DFT results

Task: estimate the HSE06 on r2SCAN geometries result for an O atom (bonded to 1 In, 1 Ga and 1 Zn; 2.96 Å from the defect) at interstitial H (charge +1; as a hydroxyl; nearest metals Zn at 2.4 Å, In at 2.6 Å, In at 2.7 Å, In at 2.8 Å and In at 2.8 Å) in amorphous InGaZnO$_4$ quenched at 3 K/ps (remark: such values missed their lab check; a learned potential made the glass).
Answer: ¹⁷O quadrupolar coupling constant C_Q 5.62 MHz